Calculated properties

According to hybrid DFT (HSE06), Zn_W in double perovskite Sr2ZnWO6 (P2_1/c, monoclinic) (remark: The perfect crystal gains by a distortion that a defect or a carrier set off in another calculation, so it is probably unstable at 0 K, and these numbers are for the undistorted form) has a trap level E_t − E_v (3-/4-) of 2.14 eV and a trap depth E_c − E_t (3-/4-) of 2.44 eV.
At the hybrid DFT (HSE06) level, interstitial H in rutile MgF2 (P42/mnm) shows a trap level E_t − E_v (1+/1-) of 6.76 eV and a trap depth E_c − E_t (1+/1-) of 2.71 eV.
According to hybrid DFT (HSE06), K_Ba in Ba4Zr3O10 (I4/mmm, tetragonal) (site 4e at 0 0 0.3) has a trap level E_t − E_v (1+/1-) of 0.65 eV and a trap depth E_c − E_t (1+/1-) of 4.04 eV.
At the DD-RSH-CAM level, Vac_Te in Bi3SbTe6 (P2_1/m, monoclinic) (site 2e at 0.75 0.25 0.22) (remark: further charges may be stable) shows a trap level E_t − E_v (2+/0) of 0.64 eV and a trap depth E_c − E_t (2+/0) of 0.20 eV.
At the r²SCAN with HSE06 band edges level, Mg on Ba's site in BaMgO2 (Cmcm) shows a trap level E_t − E_v (1+/0) of 0.71 eV and a trap depth E_c − E_t (1+/0) of 3.98 eV.
According to hybrid DFT (HSE06), As_Se in Ba2TeSe2 (I4/mmm, tetragonal) has a trap level E_t − E_v (1+/0) of 0.32 eV, a trap depth E_c − E_t (1+/0) of 1.65 eV, a trap level E_t − E_v (0/1-) of 0.69 eV and a trap depth E_c − E_t (0/1-) of 1.27 eV.
At the hybrid DFT (HSE06) level, Co on La's site in La3AgSiS7 (P63) shows a trap level E_t − E_v (2+/1+) of 0.21 eV, a trap depth E_c − E_t (2+/1+) of 2.58 eV, a trap level E_t − E_v (1+/1-) of 0.26 eV, a trap depth E_c − E_t (1+/1-) of 2.54 eV, a trap level E_t − E_v (1-/2-) of 2.28 eV and a trap depth E_c − E_t (1-/2-) of 0.52 eV.
Experimentally, Si (Fd-3m) has a defect level below the conduction band of 26 meV (for H, shallow donor, proton-bombarded, annealed at about 300 C, attributed to atomic hydrogen), a defect level below the conduction band of 0.16 eV (for H, donor, DLTS) and a defect level below the conduction band of 0.6 eV (for H, acceptor (0/-), isolated atomic hydrogen). According to r²SCAN with HSE06 band edges, H on Si's site in diamond cubic Si (Fd-3m) has a trap level E_t − E_v (1+/0) of 0.39 eV, a trap depth E_c − E_t (1+/0) of 0.75 eV, a trap level E_t − E_v (0/1-) of 0.92 eV and a trap depth E_c − E_t (0/1-) of 0.22 eV.
According to DFT (r2SCAN), the (Vac_As + Vac_B) complex in cubic BAs (remark: v_As–v_B(-1) can rearrange into a lower defect; v_As–v_B(-2) can rearrange into a lower defect; v_As–v_B can rearrange into a lower defect) has a trap level E_t − E_v (1-/2-) of 0.89 eV.
At the DD-RSH-CAM level, H_i in cubic BaSnO3 shows a trap level E_t − E_v (1+/0) of 3.70 eV and a trap depth E_c − E_t (1+/0) of 0.00 eV.
At the r²SCAN+rVV10 with HSE06 band edges level, Fe_Na in CsNaTe (P4/nmm, tetragonal) shows a trap level E_t − E_v (2+/1+) of 0.41 eV, a trap depth E_c − E_t (2+/1+) of 2.49 eV, a trap level E_t − E_v (1+/0) of 1.92 eV and a trap depth E_c − E_t (1+/0) of 0.97 eV.
At the r²SCAN+rVV10 with HSE06 band edges level, Mg_Li in Cs2LiScCl6 (R-3m, rhombohedral) (remark: further charges may be stable) shows a trap level E_t − E_v (1+/0) of 4.17 eV and a trap depth E_c − E_t (1+/0) of 1.24 eV.
According to r²SCAN with HSE06 band edges, F_S in Sc2S3 (P-1, triclinic) (site 2i at 0.35 0.22 0.38) has a trap level E_t − E_v (1+/0) of 2.19 eV and a trap depth E_c − E_t (1+/0) of 0.04 eV.
According to DD-RSH-CAM, H_i in CaIr2P2 (P3_221, trigonal) has a trap level E_t − E_v (1+/0) of 0.59 eV and a trap depth E_c − E_t (1+/0) of 0.00 eV.
At the r²SCAN+rVV10 with HSE06 band edges level, Bi_P in Ca6Bi2AsP (P2_1/c, monoclinic) shows a trap level E_t − E_v (1+/0) of 0.18 eV and a trap depth E_c − E_t (1+/0) of 1.19 eV.
According to hybrid DFT (HSE06), the (In_Ga + N_O) complex in β-Ga2O3 (C2/m, monoclinic) (remark: In_Ga–N_O(+4) can rearrange into a lower defect; In_Ga–N_O(+4) has rearranged away from the named sites; In_Ga–N_O(+4) may not be converged; the host may rearrange around In_Ga–N_O(+4)) has a trap level E_t − E_v (4+/1+) of 0.54 eV and a trap depth E_c − E_t (4+/1+) of 3.64 eV.
According to hybrid DFT (HSE06), Si_Ga in ordered GaAs0.25P0.75 (P-43m, cubic) has a trap level E_t − E_v (1+/0) of 1.91 eV and a trap depth E_c − E_t (1+/0) of 0.03 eV.
According to DD-RSH-CAM, Vac_O in beta-CaB4O7 (site 2a at 0 0.78 0.6) (remark: further charges may be stable) has a trap level E_t − E_v (2+/0) of 5.67 eV, a trap depth E_c − E_t (2+/0) of 5.36 eV, a trap level E_t − E_v (0/1-) of 7.30 eV, a trap depth E_c − E_t (0/1-) of 3.74 eV, a trap level E_t − E_v (1-/2-) of 7.63 eV and a trap depth E_c − E_t (1-/2-) of 3.41 eV.
According to hybrid DFT (HSE06), H_i in chalcopyrite AgInTe2 (remark: further charges may be stable) has a trap level E_t − E_v (1+/1-) of 0.88 eV and a trap depth E_c − E_t (1+/1-) of 0.11 eV.
At the hybrid DFT (HSE06) level, F_O in R-Nb2O5 (C2/m, monoclinic) (site 4i at 0.15 0 0.51) (remark: further charges may be stable) shows a trap level E_t − E_v (1+/0) of 3.32 eV and a trap depth E_c − E_t (1+/0) of 0.49 eV.
At the r²SCAN with HSE06 band edges level, Vac_Ca in Ca4GeN4 (P2_1/c, monoclinic) (site 4e at 0.35 0.66 0.23) shows a trap level E_t − E_v (1-/2-) of 1.16 eV and a trap depth E_c − E_t (1-/2-) of 1.30 eV.
According to DD-RSH-CAM, As on Cl's site in Ca3AsCl3 (Pm-3m) has a trap level E_t − E_v (1+/0) of 0.99 eV, a trap depth E_c − E_t (1+/0) of 2.68 eV, a trap level E_t − E_v (0/1-) of 1.31 eV, a trap depth E_c − E_t (0/1-) of 2.36 eV, a trap level E_t − E_v (1-/2-) of 2.73 eV and a trap depth E_c − E_t (1-/2-) of 0.94 eV.
At the r²SCAN+rVV10 with HSE06 band edges level, H_i in HgCdSeS (R3m, rhombohedral) shows a trap level E_t − E_v (1+/0) of 0.69 eV and a trap depth E_c − E_t (1+/0) of 0.01 eV.
According to hybrid DFT (HSE06), Tb_Sr in SrCu2GeSe4 (Ama2, orthorhombic) (remark: further charges may be stable; 4f levels left out) has a trap level E_t − E_v (1+/1-) of 1.57 eV and a trap depth E_c − E_t (1+/1-) of 0.13 eV.